Simulation summary

monoclinic PbS<sub>5</sub> (P2<sub>1</sub>/m), temperature: 300, bands: hse06, carriers: holes, doping: 19
functional: AMSET (r2SCAN's bands fitted to HSE06's, with spin-orbit coupling)
AMSET-predicted Seebeck coefficient α at n<sub>h</sub> = 10¹⁹ cm⁻³ and T = 300 K: 227 uV/K
(S²σ)_max for hole doping (AMSET, T = 300 K): 7.1 μW/(cm K²)
peak thermoelectric power factor (PF) for holes along the most favorable axis calculated with AMSET at room temperature: 13.2 μW/(cm K²)
p-type power factor anisotropy at room temperature (AMSET, best-axis peak over worst-axis value at the same doping): 4.8
dimensionless figure of merit at room temperature, optimized over hole concentration, for an assumed phonon thermal conductivity: 0.18

tetragonal As<sub>4</sub>Cd (P4<sub>1</sub>2<sub>1</sub>2), temperature: 300, bands: hse06, carriers: holes, doping: 19
functional: AMSET without the carriers' screening of phonons (r2SCAN's bands fitted to HSE06's, with spin-orbit coupling)
AMSET-predicted Seebeck coefficient α at n<sub>h</sub> = 10¹⁹ cm⁻³ and T = 300 K: 291 uV/K
(S²σ)_max for hole doping (AMSET, T = 300 K): 14.9 μW/(cm K²)
peak thermoelectric power factor (PF) for holes along the most favorable axis calculated with AMSET at room temperature: 19.0 μW/(cm K²)
p-type power factor anisotropy at room temperature (AMSET, best-axis peak over worst-axis value at the same doping): 1.5
dimensionless figure of merit at room temperature, optimized over hole concentration, for an assumed phonon thermal conductivity: 0.23

cubic AsNiSc (F-43m), temperature: 300, bands: hse06, carriers: holes, doping: 19
functional: AMSET without the carriers' screening of phonons (r2SCAN's bands fitted to HSE06's, with spin-orbit coupling)
AMSET-predicted Seebeck coefficient α at n<sub>h</sub> = 10¹⁹ cm⁻³ and T = 300 K: 240 uV/K
(S²σ)_max for hole doping (AMSET, T = 300 K): 29.4 μW/(cm K²)
peak thermoelectric power factor (PF) for holes along the most favorable axis calculated with AMSET at room temperature: 29.4 μW/(cm K²)
p-type power factor anisotropy at room temperature (AMSET, best-axis peak over worst-axis value at the same doping): 1.0
dimensionless figure of merit at room temperature, optimized over hole concentration, for an assumed phonon thermal conductivity: 0.55

monoclinic Sb<sub>2</sub>Zn (P2<sub>1</sub>/c), temperature: 300, bands: hse06, carriers: holes, doping: 19
functional: AMSET without the carriers' screening of phonons (r2SCAN's bands fitted to HSE06's, with spin-orbit coupling)
AMSET-predicted Seebeck coefficient α at n<sub>h</sub> = 10¹⁹ cm⁻³ and T = 300 K: 258 uV/K
(S²σ)_max for hole doping (AMSET, T = 300 K): 31.4 μW/(cm K²)
peak thermoelectric power factor (PF) for holes along the most favorable axis calculated with AMSET at room temperature: 71.7 μW/(cm K²)
p-type power factor anisotropy at room temperature (AMSET, best-axis peak over worst-axis value at the same doping): 39.8
dimensionless figure of merit at room temperature, optimized over hole concentration, for an assumed phonon thermal conductivity: 0.71